ZrCrB(001) surface (P4/nmm), film 20.1 angstroms in thickness by LDA (VWN) => density of states within about 0.2 eV of the Fermi level 0.613 states/eV per atom
BaPtSi3 (I4mm) by HISS => density of states within about 0.2 eV of the Fermi level 0.281 states/eV per atom
CaAu<sub>2</sub>AgZn<sub>2</sub> (P-3m1) by HSE => density of states within about 0.2 eV of the Fermi level 0.311 states/eV per atom
RhPt(10-11) surface (R-3m), film 7.0 angstroms in thickness by WC => density of states within about 0.2 eV of the Fermi level 1.867 states/eV per atom
Hf<sub>2</sub>C (R-3m) by r²SCAN => density of states within about 0.2 eV of the Fermi level 0.582 states/eV per atom, mean Fermi velocity 3.929 10⁵ m/s
Ir<sub>4</sub>Al, (100) film, thickness ≈ 9 Å, indexed as {310} in the underlying cubic cell, Cu substituted for the outermost Ir by GGA-PBEsol => density of states within about 0.2 eV of the Fermi level 0.837 states/eV per atom
Ag<sub>2</sub>CrBr<sub>6</sub> (R-3), sheet, layer count 2 by MGGAC => density of states within about 0.2 eV of the Fermi level 0.732 states/eV per atom, spin polarisation near the Fermi level 69.69 %, largest spin moment on one atom 3.028 μB
Ti2WRu (P4/mmm), (110) surface, 4.3 Å film by r²SCAN => density of states within about 0.2 eV of the Fermi level 1.164 states/eV per atom
ZrTe<sub>2</sub> (P6<sub>3</sub>mc), sheet, layer count 2 by r²SCAN+D3(BJ) => density of states within about 0.2 eV of the Fermi level 0.248 states/eV per atom
TaIrAl (P-62m) by MVS => density of states within about 0.2 eV of the Fermi level 0.348 states/eV per atom
Sc<sub>3</sub>SiN (P4/mbm) by GGA-PBEsol => density of states within about 0.2 eV of the Fermi level 0.759 states/eV per atom, shear modulus (Hill average) 78.35 GPa, Young's modulus (Hill average) 194.8 GPa, elastic constant C11 233.6 GPa, elastic constant C12 76.83 GPa, elastic constant C13 74.54 GPa
Ba<sub>2</sub>SrMg (P4/mmm) by HSE => density of states within about 0.2 eV of the Fermi level 0.987 states/eV per atom, mean Fermi velocity 3.250 10⁵ m/s
ZrGaSe (P4/nmm), (100) surface, 5.5 Å film by v2-sregTM => density of states within about 0.2 eV of the Fermi level 0.548 states/eV per atom
Nb<sub>2</sub>Co<sub>2</sub>In(101) surface (P4/mbm), film 5.6 angstroms in thickness by r²SCAN => density of states within about 0.2 eV of the Fermi level 0.783 states/eV per atom
Ba<sub>7</sub>GaBi<sub>2</sub>O<sub>2</sub>(001) surface (I4/mmm), film 14.4 angstroms in thickness by optPBE-vdW => density of states within about 0.2 eV of the Fermi level 0.609 states/eV per atom
Hf<sub>2</sub>AgZn<sub>2</sub> (P4/mbm) by r²SCAN+rVV10 => density of states within about 0.2 eV of the Fermi level 0.567 states/eV per atom
Heusler MnFe<sub>2</sub>Al(110) surface (Fm-3m), film 6.0 angstroms in thickness by r²SCAN+rVV10 (remark: not the ground state) => density of states within about 0.2 eV of the Fermi level 0.748 states/eV per atom, spin polarisation near the Fermi level -32.97 %, largest spin moment on one atom 3.165 μB
ScZr<sub>4</sub>Ru<sub>5</sub> (P4/mmm) by HSE => density of states within about 0.2 eV of the Fermi level 0.209 states/eV per atom
CaNi<sub>2</sub>In<sub>2</sub>(010) surface (C2/m), film 11.9 angstroms in thickness by LDA => density of states within about 0.2 eV of the Fermi level 0.723 states/eV per atom
Ca<sub>2</sub>ScPd<sub>3</sub>, (101) film, film thickness ~10 Å, plane indexed on the ordered lattice, Li replacing the outermost Ca atoms by MVS => density of states within about 0.2 eV of the Fermi level 0.501 states/eV per atom
Co<sub>2</sub>Ni<sub>3</sub>(10-11) surface (R-3m), film 8.4 angstroms in thickness by r²SCAN => density of states within about 0.2 eV of the Fermi level 1.000 states/eV per atom, spin polarisation near the Fermi level -72.34 %, largest spin moment on one atom 2.098 μB
ScAg<sub>8</sub>Zn<sub>2</sub>(110) surface (C2/m), film 4.0 angstroms in thickness by GGA-PBEsol => density of states within about 0.2 eV of the Fermi level 0.492 states/eV per atom
Zr<sub>2</sub>NbAu (P4/mmm) by SCAN+rVV10 => density of states within about 0.2 eV of the Fermi level 0.979 states/eV per atom, mean Fermi velocity 3.994 10⁵ m/s
AgAl<sub>3</sub>(110) surface (P4/nmm), film 6.1 angstroms in thickness by mBEEF => density of states within about 0.2 eV of the Fermi level 0.411 states/eV per atom